Simulation summary

Ru(0001), with a quarter layer of O in hcp hollows (2×2), surface Ru atom (bonded to H and 9 Ru; 1.2 Å below the adsorbate-free surface's top heavy atom; one of 3 alike) beside intact adsorbed Al(NMe2)3, coverage 0.99 per nm² | PBEsol ΔSCF on r2SCAN+rVV10 geometries (remark: its lab check passed, but had no case like this) | core-level Ru 3d5/2 binding energy (from the Fermi level, calibrated to one measured line) 279.63 eV | core-level Ru 3d5/2 binding-energy shift (relative to the substrate's own line) -0.36 eV
clean RuAl(110) slab, surface Ru atom (bonded to 6 Al and 4 Ru, and to 2 C of the adsorbate; 0.2 Å above the adsorbate-free surface's top heavy atom; one of 2 alike) beside intact adsorbed CpH, θ = 1.00 nm⁻² | RPBE ΔSCF on r2SCAN+rVV10 geometries (remark: its lab check passed, but had no case like this; its calibration, in a metal, may not carry over) | core-level Ru 3d5/2 binding energy (from the Fermi level, calibrated to one measured line) 278.99 eV